GaV$_{2}$C [No. 160]
functional: MACE-MPA-0 (machine-learned potential)
bulk modulus: 163 GPa

Ba2IrPdIn4 [Amm2], (010) surface, 11.3 Å film
functional: PBEsol
surface energy: 0.93 J/m²

barium cobaltate [No. 63]
functional: CHGNet 0.3.0 (machine-learned potential)
shear modulus (Hill average): 17.21 GPa
Young's modulus (Hill average): 45.17 GPa
Poisson's ratio (Hill average): 0.312
longitudinal speed of sound in a polycrystal: 3.482 km/s
transverse speed of sound in a polycrystal: 1.819 km/s
elastic Debye temperature: 242.5 K

Pt$_{5}$CaSb [No. 2], neutral Pt monovacancy (VPt) (12-fold site), periodic cell with 42 atoms
functional: r2SCAN
density of states within about 0.4 eV of the Fermi level: 0.543 states/eV per atom

Nb$_{2}$Ta$_{4}$C$_{3}$ [No. 157], neutral antisite Ta on the Nb sublattice (TaNb), periodic cell with 27 atoms
functional: r2SCAN
mean outward shift of the defect site's first shell of neighbours: -0.010 Å
largest shift of a host atom: 0.010 Å

zinc orthosilicate-V [No. 74], Co replacing Si (CoSi), substitution level 1/4
functional: HSE06
remark: doubtful
theoretical widest gap near the Fermi level: 1.648 eV
measured: undoped Zn2SiO4 (willemite, R-3): band gap 5.4 eV

ZnNaRbS$_{2}$ [No. 15], (100)-oriented surface, film thickness 10.1 Å
functional: HSE06
surface energy: 0.50 J/m²

ordered Hf$_{0.5}$Ti$_{1.5}$Cu [No. 99], (110)-oriented surface, film thickness 4.2 Å
functional: HISS
work function: 4.28 eV

δ-Zr$_{3}$Y$_{4}$O$_{12}$
functional: vdW-DF3-opt1
electron effective mass: 0.95 electron masses

Rb2Te5 [C2/m], (110) surface, 13.5 Å film
functional: HSE06
electron affinity: 2.50 eV

ordered In$_{0.375}$Ga$_{0.375}$Al$_{0.25}$P$_{0.25}$As$_{0.75}$ [No. 5]
functional: TM
remark: doubtful: it includes the strain energy of another functional's geometry
energy of mixing from In3AlPAs3 and Ga3AlPAs3 in the Pmm2 structure: 5.236 meV/atom

BiAg$_{3}$Rb$_{2}$CsSb [No. 160]
functional: PBEsol+D3
electron effective mass: 0.23 electron masses

Au3SnBi3 [R-3], (10-11) surface, 13.6 Å film
functional: MACE-MPA-0 (machine-learned potential)
surface energy: 0.23 J/m²

FeSc$_{2}$Mg [No. 123], (110)-oriented surface, film thickness 4.4 Å
functional: HSE06
remark: doubtful: it includes the strain energy of another functional's geometry
surface energy: 1.00 J/m²

AlZnCu$_{2}$Te$_{4}$ [No. 42]
functional: r2SCAN-L
theoretical band gap: 0.00 eV

Sn$_{2}$InPd$_{8}$ [No. 71], (001)-oriented surface, film thickness 12.1 Å
functional: PBEsol
density of states within about 0.2 eV of the Fermi level: 0.389 states/eV per atom